Simulation summary

According to DFT (r2SCAN), a Se interstitial defect in cubic Sc3ZrN3 (space group No. 217) has a change in total magnetization of the cell upon insertion of one Se atom of 0.00 Bohr magnetons.